First-principles data

amorphous In-Ga-Zn oxide (In:Ga:Zn = 2:1:2), In atom (bonded to 5 O; 3.66 Å from the defect) at interstitial H (charge +1; as a hydroxyl; nearest metals Ga at 2.4 Å, Zn at 2.4 Å, Ga at 2.9 Å, Zn at 3.0 Å and In at 3.3 Å) by HSE06 on r2SCAN geometries (remark: such values missed their lab check, which had only other elements; a learned potential made the glass) → quadrupole coupling constant C_Q of ¹¹⁵In 131 MHz
wurtzite Al0.67Sc0.33N with Mg on 8.33% of the cation sites and Si on 8.33% of the cation sites, stress-free, one quasi-random Al24Sc16Si4Mg4N48 cell, uniform polarization reversal through the layered hexagonal structure by LDA (remark: the same calculation in r2SCAN+rVV10 missed its lab check; real films switch at far lower fields) → intrinsic coercive field for forward switching, from the steepest slope of the energy path 7.5 MV/cm, intrinsic switching field from the maximum slope of the energy path, backward 8.3 MV/cm